Simulation summary

amorphous InGaZnO4 of low density (5.53 g/cm³), O atom (bonded to 2 In and 1 Zn; 3.76 Å from the defect) at interstitial H (charge +1; as a hydroxyl; nearest metals In at 2.5 Å, Zn at 2.6 Å, In at 2.6 Å, Zn at 2.7 Å and Ga at 2.9 Å) by DFT (r2SCAN) (remark: not checked against measurements; a learned potential made the glass; includes a lasting rearrangement of the glass; without the cell's charged background, about 0.2 eV higher per unit of positive charge; with the core hole its sign may differ) -> initial-state chemical shift of the O 1s binding energy from its mean in the defect-free film -0.56 eV, initial-state O 1s core-level shift (CLS) from the same atom's binding energy in the pristine structure -0.10 eV